Relaxed structures from a DFT study of the reaction O-SiH3* + H2O → O-SiH2(OH)* + H2 (co-reactant's ligand exchange; following O-H* + SiH3(NiPr2) → O-SiH3* + HNiPr2; the grafted Si is bonded to one O of the surface) on hydroxylated α-Al2O3(0001), with 15.3 bridging OH per nm²

They can include metastable forms, forms that only their symmetry keeps from distorting, and reference structures, such as a clean host or a free molecule. Many lattices were held, and may come from another functional. Learned potentials proposed many of the starting structures, and made any amorphous part.

A slab (49 Al, 25 H, 85 O and 1 Si atoms), relaxed in r2SCAN+rVV10 with the first 35 atoms held:
160
Lattice="12.5758 0 0 -6.2879 10.891 0 0 0 22.5" pbc="T T F"
Al 0.001 0 6
Al 8.085 1.556 6
Al 3.594 3.112 6
Al -0.897 4.668 6
Al 7.187 6.224 6
Al 2.696 7.78 6
Al -1.796 9.335 6
O 11.002 0.59 6.137
O 1.299 1.069 6.137
O 3.871 1.453 6.137
O 6.511 2.146 6.137
O 9.383 2.625 6.137
O -0.621 3.009 6.137
O 2.019 3.702 6.137
O 4.892 4.181 6.137
O 7.464 4.565 6.137
O -2.472 5.258 6.137
O 0.401 5.737 6.137
O 2.972 6.121 6.137
O 5.612 6.814 6.137
O -4.091 7.293 6.137
O -1.519 7.677 6.137
O 1.121 8.369 6.137
O 3.994 8.848 6.137
O 6.565 9.233 6.137
O -3.37 9.925 6.137
O -0.498 10.404 6.137
O 2.074 10.788 6.137
Al 5.39 1.038 7.002
Al 0.899 2.594 7.002
Al 8.984 4.149 7.002
Al 4.492 5.705 7.002
Al 0.001 7.261 7.002
Al -4.49 8.817 7.002
Al 3.594 10.373 7.002
Al 2.695 0.519 7.279
Al 10.78 2.075 7.28
Al 6.29 3.631 7.279
Al 1.797 5.187 7.279
Al -2.695 6.742 7.279
Al 5.392 8.299 7.28
Al 0.898 9.855 7.278
O 4.277 0.065 8.275
O 6.788 0.559 8.276
O 9.598 0.931 8.277
O -0.215 1.624 8.278
O 2.295 2.117 8.273
O 5.108 2.488 8.274
O 7.869 3.178 8.278
O 10.38 3.671 8.275
O 0.616 4.046 8.278
O 3.377 4.737 8.28
O 5.888 5.227 8.274
O 8.7 5.599 8.277
O -1.111 6.289 8.28
O 1.399 6.782 8.279
O 4.205 7.153 8.283
O 6.97 7.846 8.277
O -3.093 8.337 8.275
O -0.281 8.71 8.277
O 2.478 9.402 8.277
O 4.991 9.894 8.276
O -4.774 10.267 8.275
Al 3.595 3.109 9.14
Al -0.898 4.664 9.148
Al 2.693 7.783 9.145
Al -1.796 9.334 9.147
Al 0.003 0.001 9.151
Al 8.086 1.555 9.152
Al 7.186 6.221 9.151
Al 5.389 1.036 9.607
Al 0.898 2.594 9.608
Al 8.978 4.149 9.609
Al 4.489 5.704 9.609
Al -0.002 7.262 9.607
Al -4.493 8.818 9.607
Al 3.593 10.376 9.607
O 3.863 1.671 10.446
O 8.363 0.118 10.462
O 11.188 0.479 10.462
O 1.113 0.964 10.462
O 6.699 2.03 10.463
O 9.199 2.518 10.461
O -0.623 3.238 10.456
O 2.209 3.595 10.458
O 4.706 4.072 10.459
O 7.46 4.787 10.462
O -2.286 5.147 10.461
O 0.22 5.639 10.476
O 2.96 6.338 10.483
O 5.799 6.7 10.458
O 8.295 7.185 10.458
O -1.523 7.898 10.459
O 1.308 8.256 10.468
O 3.808 8.74 10.455
O 6.565 9.459 10.458
O -3.187 9.814 10.46
O -0.682 10.296 10.458
Al 2.695 0.517 11.399
Al 10.784 2.077 11.384
Al 6.292 3.623 11.398
Al 1.798 5.174 11.395
Al -2.705 6.74 11.38
Al 5.402 8.3 11.379
Al 0.901 9.852 11.384
Al 12.554 0.022 11.721
Al 8.066 1.574 11.72
Al 3.585 3.11 11.69
Al -0.92 4.694 11.714
Al 7.16 6.238 11.722
Al 2.692 7.797 11.704
Al -1.823 9.358 11.709
O 5.116 2.649 12.546
O 0.628 4.224 12.55
O 4.238 7.32 12.531
O 6.944 0.434 12.602
O 9.61 1.102 12.562
O -0.421 1.548 12.619
O 2.444 2.01 12.586
H 0.344 2.151 12.633
O 7.666 3.095 12.623
O -2.038 3.563 12.606
H 8.418 3.713 12.647
O 3.193 4.642 12.628
O 6.029 5.11 12.601
H 3.946 5.266 12.616
O 8.705 5.764 12.558
O -1.324 6.22 12.619
H -0.624 6.894 12.588
O 6.768 7.766 12.619
O -2.95 8.224 12.593
H 7.525 8.378 12.647
O -0.282 8.873 12.559
O 2.273 9.301 12.632
O 5.137 9.779 12.598
O -4.771 10.442 12.571
O -2.221 10.871 12.616
H 4.807 0.613 12.652
O 1.599 6.684 12.687
H 3.029 9.916 12.67
H 7.321 0.167 13.445
H -1.645 3.274 13.434
H 6.372 4.817 13.449
H -2.584 7.957 13.44
H 5.519 9.49 13.432
H 9.775 1.355 13.471
H 2.775 1.846 13.478
H 5.207 2.818 13.488
H 0.783 4.42 13.478
H 8.877 6.002 13.47
H 4.406 7.506 13.454
H -0.154 9.161 13.464
H -4.593 10.718 13.471
H 3.352 3.911 14.25
Si 1.588 6.735 14.309
O 3.634 3.277 14.948
H 1.199 5.412 14.884
H 2.913 7.054 14.904
H 0.61 7.709 14.854
H 3.279 3.616 15.774

A slab (49 Al, 25 H, 85 O and 1 Si atoms), relaxed in r2SCAN+rVV10 with the first 35 atoms held:
160
Lattice="12.5758 0 0 -6.2879 10.891 0 0 0 22.5" pbc="T T F"
Al 0.001 0 6
Al 8.085 1.556 6
Al 3.594 3.112 6
Al -0.897 4.668 6
Al 7.187 6.224 6
Al 2.696 7.78 6
Al -1.796 9.335 6
O 11.002 0.59 6.137
O 1.299 1.069 6.137
O 3.871 1.453 6.137
O 6.511 2.146 6.137
O 9.383 2.625 6.137
O -0.621 3.009 6.137
O 2.019 3.702 6.137
O 4.892 4.181 6.137
O 7.464 4.565 6.137
O -2.472 5.258 6.137
O 0.401 5.737 6.137
O 2.972 6.121 6.137
O 5.612 6.814 6.137
O -4.091 7.293 6.137
O -1.519 7.677 6.137
O 1.121 8.369 6.137
O 3.994 8.848 6.137
O 6.565 9.233 6.137
O -3.37 9.925 6.137
O -0.498 10.404 6.137
O 2.074 10.788 6.137
Al 5.39 1.038 7.002
Al 0.899 2.594 7.002
Al 8.984 4.149 7.002
Al 4.492 5.705 7.002
Al 0.001 7.261 7.002
Al -4.49 8.817 7.002
Al 3.594 10.373 7.002
Al 2.695 0.519 7.279
Al 10.78 2.075 7.279
Al 6.289 3.631 7.279
Al 1.797 5.187 7.28
Al -2.694 6.742 7.279
Al 5.391 8.299 7.28
Al 0.899 9.855 7.278
O 4.276 0.066 8.277
O 6.788 0.559 8.275
O 9.599 0.932 8.276
O -0.214 1.623 8.278
O 2.297 2.117 8.276
O 5.107 2.488 8.276
O 7.869 3.178 8.277
O 10.381 3.671 8.273
O 0.618 4.046 8.279
O 3.376 4.736 8.283
O 5.887 5.226 8.274
O 8.699 5.599 8.274
O -1.111 6.29 8.28
O 1.399 6.782 8.279
O 4.204 7.153 8.282
O 6.97 7.846 8.276
O -3.093 8.338 8.274
O -0.281 8.71 8.277
O 2.478 9.403 8.277
O 4.991 9.894 8.275
O -4.774 10.268 8.275
Al 0.002 0.001 9.148
Al 8.087 1.555 9.149
Al 3.595 3.111 9.146
Al -0.898 4.665 9.15
Al 7.186 6.221 9.148
Al 2.693 7.783 9.149
Al -1.795 9.333 9.147
Al 5.39 1.035 9.605
Al 0.897 2.597 9.61
Al 8.981 4.149 9.606
Al 4.485 5.706 9.61
Al -0.001 7.26 9.609
Al -4.494 8.817 9.605
Al 3.593 10.375 9.608
O 8.362 0.121 10.458
O 11.188 0.48 10.462
O 1.113 0.965 10.461
O 3.869 1.673 10.456
O 6.698 2.031 10.458
O 9.198 2.519 10.46
O -0.625 3.236 10.453
O 2.209 3.589 10.473
O 4.707 4.072 10.462
O 7.461 4.788 10.455
O -2.286 5.147 10.456
O 0.22 5.638 10.475
O 2.96 6.338 10.485
O 5.798 6.7 10.458
O 8.295 7.185 10.455
O -1.522 7.9 10.458
O 1.307 8.257 10.466
O 3.808 8.74 10.455
O 6.564 9.46 10.455
O -3.186 9.813 10.459
O -0.683 10.297 10.46
Al 2.695 0.514 11.383
Al 10.782 2.078 11.386
Al 6.297 3.627 11.378
Al 1.794 5.179 11.41
Al -2.703 6.737 11.377
Al 5.399 8.301 11.383
Al 0.902 9.852 11.382
Al 12.554 0.023 11.717
Al 8.066 1.574 11.717
Al 3.585 3.113 11.707
Al -0.919 4.691 11.716
Al 7.16 6.243 11.716
Al 2.689 7.798 11.712
Al -1.822 9.352 11.71
O 5.127 2.64 12.549
O 4.239 7.325 12.54
O 6.942 0.438 12.604
H 4.825 0.597 12.636
O 9.607 1.103 12.566
O -0.421 1.546 12.617
O 2.455 2.001 12.609
H 0.33 2.167 12.637
O 7.662 3.096 12.618
O -2.047 3.562 12.597
H 8.419 3.71 12.642
O 0.619 4.227 12.554
O 3.206 4.635 12.632
O 6.036 5.106 12.599
H 3.962 5.254 12.627
O 8.701 5.763 12.553
O -1.335 6.216 12.613
H -0.623 6.878 12.617
O 6.77 7.768 12.615
O -2.95 8.222 12.595
H 7.53 8.376 12.641
O -0.281 8.876 12.568
O 2.273 9.317 12.616
O 5.14 9.782 12.598
O -4.767 10.44 12.56
O -2.218 10.873 12.618
O 1.608 6.69 12.693
H 3.028 9.932 12.657
H 7.342 0.155 13.432
H 2.847 1.702 13.435
H -1.677 3.306 13.448
H 6.423 4.825 13.433
H -2.576 7.943 13.435
H 5.513 9.494 13.436
H 9.774 1.365 13.473
H 5.319 2.859 13.46
H 0.765 4.397 13.496
H 8.881 5.998 13.464
H 4.377 7.547 13.462
H -0.165 9.181 13.47
H -4.602 10.685 13.471
H 2.476 4.726 14.312
Si 1.624 6.699 14.324
H 2.741 7.533 14.837
O 1.795 5.154 14.879
H 0.353 7.208 14.889
H -0.54 2.484 15.063
H -0.627 3.063 15.528

A slab (49 Al, 25 H, 85 O and 1 Si atoms), relaxed in r2SCAN+rVV10 with the first 35 atoms held:
160
Lattice="12.5758 0 0 -6.2879 10.891 0 0 0 22.5" pbc="T T F"
Al 0.001 0 6
Al 8.085 1.556 6
Al 3.594 3.112 6
Al -0.897 4.668 6
Al 7.187 6.224 6
Al 2.696 7.78 6
Al -1.796 9.335 6
O 11.002 0.59 6.137
O 1.299 1.069 6.137
O 3.871 1.453 6.137
O 6.511 2.146 6.137
O 9.383 2.625 6.137
O -0.621 3.009 6.137
O 2.019 3.702 6.137
O 4.892 4.181 6.137
O 7.464 4.565 6.137
O -2.472 5.258 6.137
O 0.401 5.737 6.137
O 2.972 6.121 6.137
O 5.612 6.814 6.137
O -4.091 7.293 6.137
O -1.519 7.677 6.137
O 1.121 8.369 6.137
O 3.994 8.848 6.137
O 6.565 9.233 6.137
O -3.37 9.925 6.137
O -0.498 10.404 6.137
O 2.074 10.788 6.137
Al 5.39 1.038 7.002
Al 0.899 2.594 7.002
Al 8.984 4.149 7.002
Al 4.492 5.705 7.002
Al 0.001 7.261 7.002
Al -4.49 8.817 7.002
Al 3.594 10.373 7.002
Al 2.696 0.519 7.279
Al 10.78 2.075 7.279
Al 6.289 3.631 7.28
Al 1.798 5.187 7.279
Al -2.695 6.742 7.279
Al 5.391 8.299 7.279
Al 0.898 9.855 7.278
O 4.278 0.067 8.277
O 6.789 0.558 8.278
O 9.598 0.932 8.278
O -0.215 1.624 8.278
O 2.297 2.115 8.275
O 5.108 2.487 8.277
O 7.87 3.177 8.279
O 10.381 3.672 8.276
O 0.617 4.046 8.278
O 3.377 4.736 8.282
O 5.889 5.226 8.274
O 8.701 5.598 8.277
O -1.112 6.289 8.281
O 1.398 6.782 8.278
O 4.205 7.153 8.28
O 6.97 7.847 8.276
O -3.093 8.337 8.275
O -0.283 8.71 8.279
O 2.478 9.403 8.278
O 4.99 9.895 8.276
O -4.774 10.268 8.275
Al 0.002 0 9.149
Al 3.596 3.109 9.149
Al -0.897 4.665 9.145
Al 7.185 6.221 9.149
Al 2.693 7.782 9.145
Al 8.086 1.555 9.152
Al -1.797 9.334 9.15
Al 5.389 1.035 9.608
Al 0.9 2.594 9.606
Al 8.98 4.151 9.609
Al 4.487 5.704 9.61
Al -0.003 7.262 9.608
Al -4.493 8.818 9.605
Al 3.592 10.376 9.607
O 8.363 0.12 10.464
O 11.187 0.48 10.463
O 1.111 0.965 10.461
O 3.871 1.675 10.459
O 6.698 2.03 10.465
O 9.198 2.521 10.464
O -0.625 3.235 10.451
O 2.21 3.586 10.46
O 4.708 4.073 10.462
O 7.461 4.786 10.459
O -2.284 5.149 10.47
O 0.223 5.637 10.475
O 2.958 6.342 10.476
O 5.798 6.699 10.455
O 8.291 7.183 10.451
O -1.525 7.894 10.464
O 1.307 8.256 10.467
O 3.807 8.741 10.454
O 6.564 9.46 10.454
O -3.184 9.817 10.452
O -0.684 10.294 10.463
Al 2.696 0.515 11.382
Al 10.781 2.076 11.385
Al 6.292 3.627 11.387
Al 1.811 5.172 11.398
Al -2.719 6.744 11.387
Al 5.4 8.299 11.376
Al 0.901 9.851 11.385
Al 12.552 0.021 11.718
Al 8.064 1.575 11.721
Al 3.579 3.123 11.715
Al -0.907 4.682 11.703
Al 7.162 6.239 11.718
Al 2.691 7.796 11.705
Al -1.826 9.35 11.718
O 0.634 4.21 12.537
H -0.594 6.911 12.547
O 4.238 7.322 12.527
O 6.943 0.433 12.605
H 4.821 0.598 12.645
O 9.608 1.108 12.567
O -0.422 1.548 12.619
O 2.449 1.998 12.603
H 0.34 2.154 12.63
O 5.118 2.649 12.563
O 7.661 3.096 12.624
O -2.031 3.571 12.61
O 3.176 4.643 12.619
O 6.037 5.108 12.605
H 3.927 5.263 12.647
O 8.702 5.778 12.571
O -1.284 6.223 12.615
O 6.765 7.769 12.609
O -2.963 8.228 12.567
H 7.529 8.375 12.626
O -0.278 8.865 12.555
O 2.274 9.304 12.63
O 5.137 9.78 12.597
O -4.77 10.439 12.559
O -2.22 10.872 12.623
H 8.41 3.718 12.654
O 1.596 6.684 12.685
H 3.034 9.913 12.667
H 7.326 0.151 13.44
H 2.842 1.711 13.432
H -1.64 3.277 13.437
H 6.427 4.837 13.441
H 5.517 9.483 13.428
H 9.771 1.365 13.475
H 5.285 2.91 13.469
H 0.834 4.366 13.463
H 8.828 6.018 13.497
H 4.412 7.489 13.454
H -2.798 8.021 13.497
H -0.149 9.109 13.474
H -4.601 10.684 13.469
H -1.855 6.382 14.173
Si 1.608 6.698 14.309
H 1.126 5.403 14.873
O -2.469 6.669 14.901
H 2.946 6.942 14.904
H 0.684 7.725 14.862
H -1.972 6.638 15.721

A slab (49 Al, 25 H, 85 O and 1 Si atoms), relaxed in r2SCAN+rVV10 with the first 35 atoms held:
160
Lattice="12.5758 0 0 -6.2879 10.891 0 0 0 22.5" pbc="T T F"
Al 0.001 0 6
Al 8.085 1.556 6
Al 3.594 3.112 6
Al -0.897 4.668 6
Al 7.187 6.224 6
Al 2.696 7.78 6
Al -1.796 9.335 6
O 11.002 0.59 6.137
O 1.299 1.069 6.137
O 3.871 1.453 6.137
O 6.511 2.146 6.137
O 9.383 2.625 6.137
O -0.621 3.009 6.137
O 2.019 3.702 6.137
O 4.892 4.181 6.137
O 7.464 4.565 6.137
O -2.472 5.258 6.137
O 0.401 5.737 6.137
O 2.972 6.121 6.137
O 5.612 6.814 6.137
O -4.091 7.293 6.137
O -1.519 7.677 6.137
O 1.121 8.369 6.137
O 3.994 8.848 6.137
O 6.565 9.233 6.137
O -3.37 9.925 6.137
O -0.498 10.404 6.137
O 2.074 10.788 6.137
Al 5.39 1.038 7.002
Al 0.899 2.594 7.002
Al 8.984 4.149 7.002
Al 4.492 5.705 7.002
Al 0.001 7.261 7.002
Al -4.49 8.817 7.002
Al 3.594 10.373 7.002
Al 2.695 0.52 7.279
Al 10.78 2.074 7.278
Al 6.289 3.631 7.278
Al 1.798 5.187 7.28
Al -2.694 6.742 7.278
Al 5.39 8.299 7.279
Al 0.899 9.855 7.277
O 4.276 0.066 8.278
O 6.787 0.559 8.276
O 9.598 0.932 8.276
O -0.214 1.624 8.277
O 2.297 2.115 8.276
O 5.107 2.488 8.277
O 7.869 3.178 8.279
O 10.381 3.671 8.275
O 0.618 4.045 8.278
O 3.378 4.736 8.282
O 5.889 5.227 8.276
O 8.7 5.599 8.276
O -1.111 6.289 8.28
O 1.399 6.782 8.278
O 4.207 7.153 8.283
O 6.97 7.846 8.278
O -3.094 8.338 8.275
O -0.282 8.71 8.276
O 2.478 9.403 8.276
O 4.991 9.895 8.275
O -4.775 10.266 8.278
Al 8.086 1.554 9.15
Al -0.895 4.664 9.149
Al 7.186 6.222 9.144
Al 2.693 7.783 9.148
Al -1.795 9.333 9.146
Al 0 0.002 9.152
Al 3.595 3.11 9.151
Al 5.388 1.037 9.607
Al 0.899 2.594 9.609
Al 8.983 4.147 9.604
Al 4.486 5.707 9.613
Al 0.001 7.26 9.607
Al -4.496 8.82 9.604
Al 3.593 10.375 9.606
O 3.803 8.739 10.449
O 8.362 0.12 10.46
O 11.189 0.484 10.454
O 1.112 0.962 10.463
O 3.871 1.676 10.461
O 6.696 2.031 10.464
O 9.196 2.52 10.462
O -0.624 3.235 10.454
O 2.209 3.587 10.463
O 4.709 4.075 10.462
O 7.462 4.786 10.456
O -2.284 5.145 10.458
O 0.221 5.637 10.475
O 2.959 6.341 10.479
O 5.801 6.702 10.468
O 8.297 7.186 10.458
O -1.522 7.899 10.455
O 1.307 8.255 10.464
O 6.561 9.454 10.462
O -3.187 9.813 10.461
O -0.684 10.296 10.459
Al 2.695 0.518 11.388
Al 10.783 2.074 11.381
Al 6.291 3.626 11.382
Al 1.803 5.174 11.405
Al -2.696 6.739 11.37
Al 5.384 8.304 11.388
Al 0.902 9.848 11.38
Al 12.552 0.018 11.724
Al 8.064 1.571 11.718
Al 3.577 3.128 11.717
Al -0.916 4.69 11.715
Al 7.172 6.229 11.704
Al 2.691 7.791 11.711
Al -1.822 9.358 11.709
O 0.626 4.212 12.544
O 8.714 5.759 12.55
O 4.236 7.337 12.55
O 6.941 0.433 12.603
H 4.824 0.598 12.647
O 9.606 1.105 12.564
O -0.423 1.544 12.621
O 2.447 1.999 12.602
H 0.336 2.154 12.636
O 5.118 2.656 12.564
O 7.663 3.095 12.622
O -2.038 3.56 12.607
H 8.424 3.703 12.639
O 3.173 4.645 12.622
O 6.054 5.113 12.615
O -1.323 6.22 12.614
H -0.614 6.885 12.585
O 6.809 7.767 12.617
O -2.946 8.221 12.596
H 7.559 8.393 12.602
O -0.281 8.871 12.551
O 2.27 9.307 12.622
O 5.123 9.787 12.567
H 3.029 9.918 12.648
O -4.766 10.431 12.557
O -2.218 10.873 12.622
H 3.911 5.279 12.664
O 1.589 6.684 12.685
H 7.33 0.148 13.435
H 2.826 1.715 13.438
H -1.634 3.269 13.429
H 6.471 4.799 13.423
H -2.557 7.941 13.429
H 9.769 1.366 13.471
H 5.274 2.922 13.471
H 0.816 4.389 13.469
H 8.908 5.995 13.457
H 4.375 7.562 13.48
H -0.129 9.117 13.465
H 5.277 9.594 13.499
H -4.614 10.65 13.477
H 6.22 7.895 14.167
Si 1.578 6.703 14.313
H 0.624 7.713 14.845
H 1.12 5.398 14.868
H 2.903 6.982 14.916
O 5.619 8.225 14.888
H 5.804 7.724 15.686

A slab (49 Al, 25 H, 85 O and 1 Si atoms), relaxed in r2SCAN+rVV10 with the first 35 atoms held:
160
Lattice="12.5758 0 0 -6.2879 10.891 0 0 0 22.5" pbc="T T F"
Al 0.001 0 6
Al 8.085 1.556 6
Al 3.594 3.112 6
Al -0.897 4.668 6
Al 7.187 6.224 6
Al 2.696 7.78 6
Al -1.796 9.335 6
O 11.002 0.59 6.137
O 1.299 1.069 6.137
O 3.871 1.453 6.137
O 6.511 2.146 6.137
O 9.383 2.625 6.137
O -0.621 3.009 6.137
O 2.019 3.702 6.137
O 4.892 4.181 6.137
O 7.464 4.565 6.137
O -2.472 5.258 6.137
O 0.401 5.737 6.137
O 2.972 6.121 6.137
O 5.612 6.814 6.137
O -4.091 7.293 6.137
O -1.519 7.677 6.137
O 1.121 8.369 6.137
O 3.994 8.848 6.137
O 6.565 9.233 6.137
O -3.37 9.925 6.137
O -0.498 10.404 6.137
O 2.074 10.788 6.137
Al 5.39 1.038 7.002
Al 0.899 2.594 7.002
Al 8.984 4.149 7.002
Al 4.492 5.705 7.002
Al 0.001 7.261 7.002
Al -4.49 8.817 7.002
Al 3.594 10.373 7.002
Al 2.695 0.52 7.279
Al 10.78 2.075 7.279
Al 6.289 3.631 7.279
Al 1.798 5.187 7.28
Al -2.694 6.742 7.278
Al 5.39 8.299 7.279
Al 0.899 9.855 7.278
O 4.276 0.066 8.278
O 6.788 0.559 8.277
O 9.598 0.932 8.278
O -0.214 1.623 8.278
O 2.297 2.115 8.276
O 5.107 2.487 8.277
O 7.869 3.178 8.279
O 10.38 3.671 8.275
O 0.617 4.045 8.278
O 3.377 4.736 8.282
O 5.888 5.226 8.274
O 8.7 5.6 8.276
O -1.112 6.289 8.28
O 1.398 6.782 8.278
O 4.206 7.154 8.282
O 6.971 7.847 8.276
O -3.093 8.338 8.275
O -0.281 8.71 8.276
O 2.478 9.403 8.277
O 4.991 9.894 8.277
O -4.775 10.267 8.278
Al -0.896 4.664 9.149
Al 7.185 6.222 9.139
Al 2.692 7.781 9.15
Al -1.793 9.334 9.146
Al 0.001 0.001 9.151
Al 8.086 1.555 9.151
Al 3.595 3.111 9.151
Al 5.389 1.039 9.607
Al 0.898 2.595 9.609
Al 8.982 4.147 9.605
Al 4.486 5.706 9.613
Al 0.001 7.26 9.608
Al -4.494 8.819 9.603
Al 3.592 10.375 9.607
O 8.362 0.121 10.461
O 11.188 0.48 10.462
O 1.112 0.963 10.464
O 3.871 1.676 10.461
O 6.696 2.033 10.465
O 9.197 2.52 10.463
O -0.625 3.234 10.455
O 2.208 3.587 10.462
O 4.708 4.074 10.461
O 7.46 4.787 10.455
O -2.284 5.144 10.459
O 0.22 5.636 10.474
O 2.956 6.342 10.476
O 5.805 6.707 10.455
O 8.3 7.186 10.456
O -1.522 7.9 10.455
O 1.308 8.257 10.465
O 3.804 8.739 10.455
O 6.564 9.455 10.463
O -3.187 9.812 10.462
O -0.685 10.297 10.459
Al 2.697 0.518 11.384
Al 10.781 2.075 11.385
Al 6.29 3.628 11.395
Al 1.803 5.175 11.404
Al -2.695 6.739 11.373
Al 5.386 8.3 11.379
Al 0.901 9.851 11.38
Al 12.555 0.021 11.722
Al 8.063 1.575 11.719
Al 3.576 3.129 11.716
Al -0.915 4.69 11.715
Al 7.176 6.229 11.694
Al 2.69 7.792 11.717
Al -1.822 9.357 11.71
O 0.627 4.212 12.545
O 8.711 5.761 12.548
O 4.239 7.339 12.536
O 6.938 0.436 12.601
H 4.824 0.597 12.647
O 9.604 1.106 12.568
O -0.421 1.543 12.624
O 2.448 1.997 12.604
H 0.335 2.157 12.638
O 5.114 2.66 12.57
O 7.658 3.096 12.623
O -2.037 3.561 12.608
O 3.172 4.646 12.618
O 6.033 5.13 12.585
H 3.918 5.271 12.645
O -1.322 6.22 12.614
H -0.612 6.883 12.584
O 6.806 7.771 12.609
O -2.945 8.221 12.599
H 7.562 8.391 12.609
O -0.281 8.872 12.551
O 2.266 9.308 12.625
O 5.13 9.782 12.581
O -4.766 10.43 12.564
O -2.219 10.874 12.622
H 8.406 3.718 12.651
O 1.588 6.685 12.685
H 3.025 9.919 12.659
H 7.323 0.153 13.436
H 2.842 1.721 13.436
H -1.636 3.276 13.434
H -2.549 7.931 13.426
H 9.759 1.384 13.471
H 5.279 2.926 13.476
H 0.818 4.396 13.469
H 6.32 4.922 13.478
H 8.89 5.974 13.464
H 4.41 7.393 13.485
H -0.127 9.113 13.466
H 5.376 9.517 13.47
H -4.603 10.694 13.47
H 6.298 7.425 14.162
Si 1.569 6.712 14.314
H 0.588 7.702 14.836
H 1.134 5.399 14.87
H 2.884 7.024 14.919
O 5.752 7.161 14.948
H 6.047 7.699 15.687

A slab (49 Al, 25 H, 85 O and 1 Si atoms), relaxed in r2SCAN+rVV10 with the first 35 atoms held:
160
Lattice="12.5758 0 0 -6.2879 10.891 0 0 0 22.5" pbc="T T F"
Al 0.001 0 6
Al 8.085 1.556 6
Al 3.594 3.112 6
Al -0.897 4.668 6
Al 7.187 6.224 6
Al 2.696 7.78 6
Al -1.796 9.335 6
O 11.002 0.59 6.137
O 1.299 1.069 6.137
O 3.871 1.453 6.137
O 6.511 2.146 6.137
O 9.383 2.625 6.137
O -0.621 3.009 6.137
O 2.019 3.702 6.137
O 4.892 4.181 6.137
O 7.464 4.565 6.137
O -2.472 5.258 6.137
O 0.401 5.737 6.137
O 2.972 6.121 6.137
O 5.612 6.814 6.137
O -4.091 7.293 6.137
O -1.519 7.677 6.137
O 1.121 8.369 6.137
O 3.994 8.848 6.137
O 6.565 9.233 6.137
O -3.37 9.925 6.137
O -0.498 10.404 6.137
O 2.074 10.788 6.137
Al 5.39 1.038 7.002
Al 0.899 2.594 7.002
Al 8.984 4.149 7.002
Al 4.492 5.705 7.002
Al 0.001 7.261 7.002
Al -4.49 8.817 7.002
Al 3.594 10.373 7.002
Al 2.696 0.519 7.278
Al 10.78 2.074 7.279
Al 6.289 3.631 7.279
Al 1.798 5.187 7.279
Al -2.695 6.742 7.279
Al 5.391 8.299 7.279
Al 0.898 9.855 7.278
O 4.278 0.066 8.277
O 6.789 0.558 8.278
O 9.598 0.932 8.278
O -0.215 1.624 8.278
O 2.297 2.115 8.275
O 5.108 2.487 8.277
O 7.87 3.177 8.279
O 10.381 3.672 8.277
O 0.617 4.046 8.278
O 3.377 4.736 8.282
O 5.888 5.226 8.274
O 8.701 5.598 8.277
O -1.112 6.289 8.281
O 1.398 6.782 8.278
O 4.205 7.153 8.28
O 6.97 7.846 8.276
O -3.093 8.337 8.275
O -0.283 8.71 8.279
O 2.478 9.403 8.278
O 4.99 9.895 8.276
O -4.774 10.268 8.274
Al 0.002 0 9.148
Al 3.597 3.109 9.149
Al -0.897 4.665 9.146
Al 7.185 6.222 9.148
Al 2.693 7.782 9.146
Al -1.797 9.334 9.15
Al 8.086 1.556 9.151
Al 5.39 1.035 9.608
Al 0.9 2.594 9.606
Al 8.981 4.152 9.609
Al 4.488 5.704 9.61
Al -0.003 7.262 9.608
Al -4.494 8.818 9.604
Al 3.592 10.375 9.607
O 8.363 0.119 10.464
O 11.187 0.48 10.463
O 1.111 0.965 10.461
O 3.871 1.674 10.459
O 6.698 2.03 10.465
O 9.198 2.521 10.464
O -0.624 3.235 10.452
O 2.21 3.586 10.459
O 4.708 4.073 10.461
O 7.461 4.786 10.458
O -2.284 5.149 10.471
O 0.223 5.637 10.475
O 2.958 6.342 10.475
O 5.798 6.699 10.455
O 8.291 7.183 10.451
O -1.525 7.894 10.464
O 1.307 8.257 10.467
O 3.807 8.741 10.455
O 6.564 9.46 10.454
O -3.184 9.818 10.452
O -0.684 10.294 10.463
Al 2.696 0.515 11.382
Al 10.781 2.076 11.384
Al 6.292 3.627 11.385
Al 1.81 5.173 11.397
Al -2.718 6.744 11.387
Al 5.401 8.299 11.377
Al 0.901 9.851 11.385
Al 12.552 0.021 11.718
Al 8.064 1.574 11.721
Al 3.579 3.124 11.714
Al -0.907 4.682 11.704
Al 7.162 6.239 11.718
Al 2.691 7.797 11.706
Al -1.826 9.351 11.717
O 0.635 4.211 12.537
H -0.595 6.912 12.549
O 4.238 7.321 12.528
O 6.942 0.433 12.605
H 4.821 0.598 12.645
O 9.608 1.108 12.567
O -0.422 1.547 12.619
O 2.449 1.998 12.603
H 0.341 2.152 12.63
O 5.118 2.649 12.562
O 7.661 3.096 12.624
O -2.03 3.57 12.611
O 3.176 4.643 12.618
O 6.038 5.107 12.605
H 3.926 5.264 12.647
O 8.702 5.777 12.57
O -1.284 6.223 12.616
O 6.766 7.769 12.61
O -2.964 8.228 12.566
H 7.529 8.375 12.626
O -0.279 8.865 12.554
O 2.274 9.303 12.63
O 5.137 9.78 12.596
O -4.769 10.439 12.559
O -2.22 10.872 12.623
H 8.41 3.718 12.653
O 1.596 6.684 12.685
H 3.033 9.914 12.667
H 7.325 0.152 13.441
H 2.844 1.71 13.431
H -1.633 3.27 13.434
H 6.434 4.832 13.437
H 5.514 9.485 13.43
H 9.768 1.371 13.474
H 5.282 2.915 13.468
H 0.838 4.364 13.463
H 8.828 6.018 13.496
H 4.412 7.486 13.454
H -2.802 8.024 13.496
H -0.151 9.109 13.473
H -4.603 10.686 13.469
H -1.863 6.387 14.174
Si 1.604 6.7 14.309
H 1.149 5.396 14.873
O -2.481 6.678 14.897
H 2.935 6.974 14.906
H 0.659 7.708 14.859
H -1.992 6.639 15.722
